Simulation summary

bare Si(100), with buckled dimers (p(2×2)), reaction GaEt3 → GaEt2* + Et* (dissociative adsorption), 1.18 nm² cell; r²SCAN+rVV10; length of the new Ga-Si bond in the product: 2.40 Å; length of the new C-Si bond in the product: 1.91 Å